## In-Ga-O in the amorphous phase (In:Ga at. ratio 3:1), In atom (bonded to 5 O at 2.07 to 2.19 Å), pristine structure from quench run 7
DFT-r2SCAN results
remark: such values missed their lab check, which had only other elements; a learned potential made the glass
¹¹⁵In NQCC (C_Q): 355 MHz
EFG asymmetry parameter η: 0.07

## amorphous 3:1:1 indium-gallium-zinc oxide, In atom (bonded to 4 O; 3.70 Å from the defect) at an O vacancy (charge +2; the missing O was bonded to 2 In and 2 Zn; nearest metals Zn at 2.2 Å, In at 2.5 Å, Zn at 2.6 Å, In at 2.7 Å and Zn at 3.6 Å)
HSE06 on r²SCAN geometries results
remark: such values missed their lab check, which had only other elements; a learned potential made the glass
¹¹⁵In NQCC (C_Q): -152 MHz

## amorphous 1:3:6 indium-gallium-zinc oxide, In atom (bonded to 6 O; 2.80 Å from the defect) at interstitial H (charge +1; as a hydroxyl; nearest metals Zn at 2.4 Å, Zn at 2.4 Å, Zn at 2.5 Å, In at 2.8 Å and Ga at 2.8 Å)
HSE06 on r²SCAN geometries results
remark: such values missed their lab check, which had only other elements; a learned potential made the glass; includes a lasting rearrangement of the glass
¹¹⁵In NQCC (C_Q): -82 MHz

## amorphous 2:1:2 indium-gallium-zinc oxide, In atom (with a share of the trapped electrons; neighbours O at 2.11, 2.23, 2.24, 2.25 and 2.41 Å; nearest metal In at 2.93 Å; 1.97 Å from the defect) at an O vacancy (charge 0; the missing O was bonded to 2 In and 1 Ga; nearest metals In at 1.5 Å, In at 2.0 Å, Ga at 2.1 Å, Ga at 3.2 Å and Zn at 3.4 Å)
DFT-r2SCAN results
remark: such values missed their lab check, which had only other elements; a learned potential made the glass
¹¹⁵In NQCC (C_Q): 204 MHz
EFG asymmetry parameter η: 0.46